Simulation summary

Crystal & Case & Functional & Remark & Dopant formation energy with bixbyite Gd$_{2}$O$_{3}$ as source and monoclinic ZrO$_{2}$ as sink [eV per Gd] \\
\hline
substrate-free ZrO$_{2}$ film 6 cation layers thick, cut parallel to the (101) plane of the tetragonal P42/nmc crystal & 3.6 × 3.6 × 5.2 Å indexing cell, 2 H$_{2}$O per face, 2 Zr replaced by Gd and 1 missing O per 45 Å² cell, dopants in the middle layers & r2SCAN on r2SCAN+rVV10 geometries & not checked against measurements & -0.052 \\